crystal, symmetry, method, K_0 [GPa], observed
hexagonal CaZnOS, P63mc, MACE-MPA-0 (machine-learned potential), 70, -
Si, P43212, DFT (PBEsol), 77, "Si (diamond, Fd-3m): bulk modulus = 98 GPa"